Simulation summary

CaAgZn (C2/m)
functional: OFR2
formation energy per atom: -0.29 eV per atom

HgAu2GeSeS3 (Cm)
functional: HSE
formation energy per atom: -0.17 eV per atom

Gd24InGa7O48 (Cm)
functional: r²SCAN
formation energy per atom: -3.33 eV per atom

Be15TiS16 (I-43m)
functional: r²SCAN
formation energy per atom: -1.19 eV per atom

cadmium diphosphate (Cd2P2O7) (C2/m)
functional: r²SCAN
formation energy per atom: -2.12 eV per atom

Ca6MnO7(OH) (I4mm)
functional: r²SCAN
formation energy per atom: -2.85 eV per atom

Pd2Te (Pnma)
functional: r²SCAN
formation energy per atom: -0.28 eV per atom

TiIrBe4 (F-43m)
functional: r²SCAN
formation energy per atom: -0.63 eV per atom

In5As3Se3 (Cm)
functional: r²SCAN
formation energy per atom: -0.51 eV per atom

Sc2Ge3O9 (P63/mcm)
functional: r²SCAN
formation energy per atom: -2.39 eV per atom

BiInTe (Pnma)
functional: HSE
formation energy per atom: -0.31 eV per atom

MgCd4Te5 (I-4m2)
functional: r2SCAN+rVV10
formation energy per atom: -0.62 eV per atom

YTaN3 (P21/c)
functional: r²SCAN
formation energy per atom: -1.37 eV per atom

Er4RuHg (F-43m)
functional: r2SCAN+rVV10
formation energy per atom: -0.46 eV per atom

Ca3Fe2Re2O12 (P1)
functional: r2SCAN+U
formation energy per atom: -2.35 eV per atom

Ba3Si4P6 (P21/m)
functional: r2SCAN+rVV10
formation energy per atom: -0.83 eV per atom

Cu8Ga7SbO16 (Cm), no spin
functional: r2SCANh
formation energy per atom: -1.41 eV per atom

Pd4Ag7Au (P-1)
functional: r2SCAN+rVV10
formation energy per atom: -0.08 eV per atom

AgZn2AlTe4 (I-42m)
functional: r²SCAN
formation energy per atom: -0.50 eV per atom

Zr3AgN (Cmcm)
functional: r²SCAN
formation energy per atom: -0.89 eV per atom

Sb(TeO3)Cl (Pnma)
functional: r2SCAN+D4
formation energy per atom: -1.25 eV per atom

Rb2AgNbS4 (Fddd)
functional: r²SCAN
formation energy per atom: -1.21 eV per atom

Ca3Ga3Si2 (Cmcm)
functional: r²SCAN
formation energy per atom: -0.55 eV per atom

ZrTiZnN (Cmcm)
functional: r²SCAN
formation energy per atom: -1.22 eV per atom

TlCl2 (I41/a)
functional: r2SCAN+rVV10
formation energy per atom: -1.04 eV per atom

CsGaSe3 (P21/c)
functional: GGA-PBEsol
formation energy per atom: -0.77 eV per atom

Ba2CdAs2 (Cmc21)
functional: r2SCAN+rVV10
formation energy per atom: -1.16 eV per atom

Ag8In8OTe15 (C2)
functional: HSEsol
formation energy per atom: -0.38 eV per atom

Cu8ScIn7Se8S8 (C2)
functional: r2SCANh
formation energy per atom: -0.73 eV per atom

CaMg2N2 (P-3m1)
functional: HSE
formation energy per atom: -0.82 eV per atom

ScNbSb (I4/mmm)
functional: r2SCAN+rVV10
formation energy per atom: -0.73 eV per atom

InSb3O6 (R-3)
functional: r2SCAN+rVV10
formation energy per atom: -1.40 eV per atom